DFT results

Within GGA-PBEsol, MnFe5CoNi (Immm) is found to have an a-axis length of 5.550 Å, a unit-cell parameter b of 5.622 Å, a length of lattice vector c of 5.624 Å, a calculated density of 8.551 g/cm³, a mean nearest-neighbor separation of 2.424 Å and a smallest first-neighbour distance of iron of 2.424 Å. Pb2CdZnSe4 (Pm) was studied in B1WC, where its computed electronic band gap equals 1.99 eV. Sc2CoAl4Ge2 (I4/mmm) (-1.2% biaxial strain in the (100) plane) was studied in r²SCAN, where its length of lattice vector c equals 18.55 Å, its calculated density equals 4.499 g/cm³, its mean nearest-neighbor separation equals 2.523 Å, its smallest first-neighbour distance of germanium equals 2.716 Å, its longest Ge–neighbour distance in the first coordination sphere equals 2.842 Å and its ε_zz (z normal to the (100) plane) equals 0.556 %. Within GGA-PBEsol, La3Zn2Sn2 (Immm) is found to have a density of states N(E) averaged over approximately E_F ± 0.2 eV of 0.903 states/eV per atom.